Simulation summary

mBEEF run on tetragonal silver gallium sulfide finished: directional harmonic mean hole mass ⟨1/m_h*⟩⁻¹ = 0.630 m_e, optical transition energy (median) = 6.271 eV
r2SCAN run on strontium zirconium nitride SrZrN2 [I-42d], at 3 GPa finished: directional harmonic mean hole mass ⟨1/m_h*⟩⁻¹ = 1.069 m_e
LDA run on CaOF [C2/m], under biaxial strain of +3.6% in the (001) plane (remark: doubtful) finished: directional harmonic mean hole mass ⟨1/m_h*⟩⁻¹ = 6.901 m_e
r2SCAN run on hafnium zirconium oxide Hf3ZrO8 [I-42m] (remark: doubtful) finished: directional harmonic mean hole mass ⟨1/m_h*⟩⁻¹ = 1.278 m_e